Calculated properties

Formula  Case  Theory  Remark  Bond length O-Ir [Å]  Bond length O-Ti (to the adsorbate) [Å]
Ir(111), with a quarter layer of O in fcc hollows (2×2)  surface O atom (bonded to 3 Ir, and to Ti of the adsorbate; 0.1 Å above the adsorbate-free surface's top heavy atom) beside intact adsorbed Ti(NMe2)4, coverage 0.98 per nm²  r²SCAN+rVV10  partly dissociated, with a bond stretched by over 18%  2.10  2.05